Calculated properties

We ran r2SCAN+SOC on a neutral Ge-on-Si antisite (site 4 of 6) in SnGeSi6 (P3m1) (32-atom cell, from the pure elements) (remark: doubtful: it includes the strain energy of another functional's geometry) and found that its formation energy is -0.02 eV.
We ran PET-OMat-S (machine-learned potential) on a neutral Ga interstitial in Ag1 Ga3 Ge4 Sr2 (P4̄m2) (30-atom simulation cell, with respect to the elemental phases) and found that its formation energy is 1.32 eV.
We ran r2SCAN on a neutral O vacancy in K2CrOF5 (C2/c) (36-atom cell, from the pure elements) and found that its formation energy is 1.08 eV.
When neutral Zn on the Ag site in Ag1 Zn5 (P6̄2m) (in the zinc-rich limit, using a cell of 36 atoms) is calculated with HSE06 (remark: doubtful: it includes the strain energy of another functional's geometry), the formation energy is 0.11 eV.
We ran PET-OMat-S (machine-learned potential) on a neutral missing Mn atom in Cr5 Mn1 Si2 (P4̄m2) (32-atom simulation cell, with respect to the elemental phases) and found that its formation energy is 2.49 eV.
We ran PBEsol on neutral Ge on the Sn site (site 5 of 5) in Ge9 Sn5 (Cm) (in the germanium-rich limit, using a cell of 42 atoms) and found that its formation energy is 0.09 eV.
When a neutral missing Cu atom in L21 Ni₂CuSb (32-atom simulation cell, with respect to the elemental phases) is calculated with r2SCAN, the formation energy is 0.15 eV.
When neutral Pd on the Hg site in Cl8 Hg2 Pd1 Rb2 (C2/m) (26-atom simulation cell, with respect to the elemental phases) is calculated with r2SCAN, the formation energy is 0.83 eV.
We ran WC on a neutral missing O atom (next to 2 Ge and 1 Si) in Ge1 O4 Si1 (Cmmm) (24-atom simulation cell, with respect to the elemental phases) (remark: doubtful: it includes the strain energy of another functional's geometry) and found that its formation energy is 4.62 eV.
When neutral P on the Al site (site 2 of 3) in Al5 In1 P6 (C222) (24-atom simulation cell, with respect to the elemental phases) is calculated with r2SCAN, the formation energy is 3.43 eV.
When the neutral H interstitial in Ca1 Co1 O1 S1 (Cmc2₁) (32-atom simulation cell, with respect to the elemental phases) is calculated with PBEsol, the formation energy is 0.40 eV.
When a neutral Mo vacancy (site 3 of 3) in TiMo3Te8 (Pmm2) (24-atom cell, from the pure elements) is calculated with HSE06 (remark: doubtful: it includes the strain energy of another functional's geometry), the formation energy is 2.27 eV.